DFT results

ruthenium monosilicide (Pm3̄m), freestanding 2.27 nm (110) film, 11-atomic-layer film with current flowing along [001] at 300 K by RPBE on rescaled r2SCAN geometries (remark: not checked against measurements) => ballistic Landauer conductance per width 18.3 G₀/nm, conductance per unit cross-section in the ballistic limit 0.617 ×10¹⁵ S/m², ballistic conductance per unit area relative to bulk 1.39, relative conductivity σ/σ_bulk (constant-τ approximation, same τ for both) 1.08
monoclinic hafnia (P2₁/c), silicon–carbon defect pair (SiHf–CO), O site in a shell of 3 Hf, mean radius 2.08 Å, charge states +3 and +2 with net moments of 1 μB and 0 μB respectively by HSE06 + one-dimensional multiphonon theory (remark: it has rearranged away from the named sites; the host also self-traps holes; the repulsion is overstated; such values missed their lab check badly, and real capture can be far faster) => direct multiphonon hole capture cross-section at 300 K, charge state +2 3e-23 cm², direct multiphonon hole capture cross-section at 450 K, charge state +2 5.7e-22 cm², nonradiative hole capture coefficient at 300 K, direct multiphonon emission, for a centre initially in charge state +2 2e-16 cm³/s, E_a of the hole-capture cross-section σ_p(T) around 300 K (initial charge state q = +2) 0.19 eV
first transition state for Mo-O bond cleavage by HF with H₃O⁺ in the MoO₃ cluster model MoO₂(OH)-OMoO₂OH in water, 3 further explicit waters, etchant at 1 mol/L, its parts already together, a path on which the metal first binds the new group; at this point: Mo-F forms by ωB97M-V/SMD//B3LYP-D4 => Mo-O Wiberg bond order (bond to the leaving group) 0.78, intrinsic atomic orbital partial charge on the central molybdenum atom 1.94 e, partial charge on the leaving oxygen from intrinsic atomic orbital analysis -0.77 e
In₂O₃ in the amorphous state, O atom (bonded to 4 In; 3.54 Å from the defect) at two interstitial H from a split H2 (charge 0; as one H on metal and a hydroxyl; the metals nearest to either H are In at 1.7 Å, In at 2.7 Å, In at 2.8 Å, In at 2.9 Å and In at 3.2 Å) by LAK on r2SCAN geometries (remark: such values missed their lab check; a learned potential made the glass; includes a lasting rearrangement of the glass) => ¹⁷O quadrupole coupling C_Q (eQV_zz/h) 2.26 MHz
formation of SiH₂Br* and Br* from adsorbed SiH₂Br₂ on (010)-oriented ScSi with Sc/Si surface termination (Miller indices for c < a < b) by harmonic transition-state theory on r2SCAN+rVV10//rev-vdW-DF2 (remark: the same calculation in rev-vdW-DF2 missed its lab check on barriers; a bond is so stretched that an adsorbate may be little more than its pieces; it probably has a faster way to split; no saddle was found on the path) => log10 of the backward rate constant in site⁻¹ s⁻¹ at 300 °C and unit coverages 5.9
single Pd adatom on a pseudomorphic Pd bilayer on the Mo(110) surface by r2SCAN+rVV10 (remark: the adatom is partly embedded, or the surface buckles under it; probably depends on the cell's size; the added element's arrangement is assumed) => shortest adatom–Pd bond length at the global-minimum site 2.58 Å, z_ad − z_top(clean) at the lowest-energy site 1.72 Å, atoms-in-molecules (AIM) charge at the lowest-energy site 0.01 e, absolute Hirshfeld spin moment of the adatom at its most stable site 0.00 μ_B
amorphous In-Zn oxide (In:Zn = 1:3), Zn atom (bonded to 4 O; 2.80 Å from the defect) at an O vacancy holding one H (charge -1; as H on metal; the missing O was bonded to 2 In and 2 Zn; nearest metals Zn at 2.1 Å, In at 2.2 Å, In at 2.3 Å, Zn at 2.8 Å and Zn at 3.0 Å) by HSE06 on r2SCAN geometries (remark: such values missed their lab check; a learned potential made the glass; it may ionize in a larger cell; metals trap two of the electrons, and in HSE06 such forms are almost never as stable as charge +1) => C_Q (e²qQ/h) of ⁶⁷Zn -25.5 MHz
a-In–Ga–Zn–O with cation ratio In:Ga:Zn = 3:2:1, O atom (of a hydroxyl; neighbours Ga at 1.99 Å (which has 5 O), In at 2.25 Å (6 O), In at 2.28 Å (6 O); H at 1.008 Å; 1.01 Å from the defect) at interstitial H (charge +1; as a hydroxyl; nearest metals In at 2.6 Å, In at 2.6 Å, Ga at 2.6 Å, Ga at 2.7 Å and In at 3.0 Å) by r2SCAN (remark: not checked against measurements; a learned potential made the glass; without the cell's charged background, about 0.2 eV higher per unit of positive charge; with the core hole its sign may differ) => initial-state O 1s core-level binding energy shift relative to the O average in the defect-free film 0.82 eV, O 1s BE shift (initial state only, same atom, defective minus pristine) 1.58 eV
gas-phase abstraction Ti(N(CH3)2)2Cl2 + SiH3 → Ti(N(CH3)2)2Cl + SiH3Cl by transition-state theory with Eckart tunneling on ωB97M-V//ωB97X-D3(BJ) (remark: not checked against measurements; overstated, as the saddle lies below the reactants) => log₁₀ of the second-order rate constant (cm³ molecule⁻¹ s⁻¹) in the infinite-pressure limit at 100 °C -15.0, log₁₀ of the second-order rate constant (cm³ molecule⁻¹ s⁻¹) in the infinite-pressure limit at 200 °C -14.9, log₁₀ of the second-order rate constant (cm³ molecule⁻¹ s⁻¹) in the infinite-pressure limit at 300 °C -14.8, log₁₀ of the second-order rate constant (cm³ molecule⁻¹ s⁻¹) in the infinite-pressure limit at 400 °C -14.7
rhombohedral perovskite LAO, titanium replacing lanthanum (TiLa) by DD-RSH-CAM (remark: less sure for a partly filled d or f shell; r2SCAN misplaces the host's 4f levels; the host's gap may be too wide; this method missed its lab check) => charge-state transition level (1+/0) referenced to the VBM 2.95 eV, charge-state transition level (1+/0) under the CBM 3.47 eV, charge-state transition level (0/1-) referenced to the VBM 4.61 eV, charge-state transition level (0/1-) under the CBM 1.81 eV
ordered Mg₀.₇₅Cd₀.₂₅Te (P4̄3m), iron replacing cadmium (FeCd), ordered phase of the alloy by r2SCAN+rVV10 => d_min(Fe–Te), q = 0 2.68 Å, off-center displacement of Fe (charge state 0) 0.01 Å, d_min(Fe–Te), q = -1 2.66 Å, off-center displacement of Fe (charge state -1) 0.01 Å
amorphous In-Ga-Zn oxide (In:Ga:Zn = 2:1:2), O atom (bonded to 2 In and 1 Zn; 2.79 Å from the defect) at an O vacancy with one H 2.1 Å away (charge -1; as H on metal; the missing O was bonded to 3 In and 1 Zn; the metals nearest to the vacant site are Zn at 1.7 Å, In at 1.7 Å, In at 2.1 Å, In at 2.6 Å and Zn at 3.6 Å) by LAK on r2SCAN geometries (remark: such values missed their lab check; a learned potential made the glass; it may ionize in a larger cell; metals trap two of the electrons, and in HSE06 such forms are almost never as stable as charge +1) => ¹⁷O quadrupole coupling C_Q (eQV_zz/h) 2.58 MHz
IGZO (P2/m), tungsten–nitrogen defect pair (WIn–NO), Ga and Zn ordered in rows, charge +1, spin 1/2, on the In site with 6 O at a mean 2.19 Å and the O site with 1 Ga and 3 In at a mean 2.15 Å, about Cs symmetry, nucleus: O with 1 Zn at 2.02 Å, 1 W at 2.05 Å and 2 In at 2.19 to 2.24 Å, 2.05 Å from the atom with the most spin, mean of 2 alike by HSE06 (remark: sensitive to the k-mesh) => isotropic ¹⁷O hyperfine constant A_iso -7.10 MHz, anisotropic ¹⁷O hyperfine coupling constant b (A∥ = a + 2b) -4.40 MHz, nuclear quadrupole coupling constant of ¹⁷O -1.46 MHz, EFG asymmetry parameter η 0.16, spin density integrated over the atom's Voronoi cell 0.045 electrons, spin-up minus spin-down s occupation in the atom's PAW sphere 0.001 electrons
O vacancy near the interface of HfO2/SiO2 on Si(001) (model 2), 3.7 Å into the amorphous HfO₂ from interface 3, the second SiO₂/HfO₂ interface, bonded to 3 hafnium atoms by HSE06 (remark: one site in one model) => net magnetic moment (spin only) in charge state 0 0.00 μ_B, minimum Hf–Hf distance across the vacancy (q = 0) 3.28 Å
an O vacancy with added S near the interface of amorphous SiO2 on amorphous InGaZnO4, 5.6 Å into the amorphous SiO2 from interface 1 by HISS (remark: one site in one model; the same calculation in HSE06 missed its lab check) => E_t − E_v (+1/0), a-InGaZnO₄ 3.19 eV
H loss from adsorbed Si₃H₈ to give SiH₃SiHSiH₃* and H* on the Co/Si termination of CoSi(100) after preadsorption of 8.5 Cl atoms nm⁻², A = 1.17 nm² by optB88-vdW//rev-vdW-DF2 (remark: not checked against measurements; the surface itself rearranges; it may split as it lands; the layer rearranges into a higher form than its reference, and a lower one may exist) => reaction energy E_rxn, non-interacting separate adsorbates 0.90 eV